First-principles data

formula; space group; theory; result
Cr2OsC; R-3m; r²SCAN; incompressibility 248 GPa
TiMnAs; Pnma; r²SCAN; magnetic moment per atom 0.69 Bohr magnetons per atom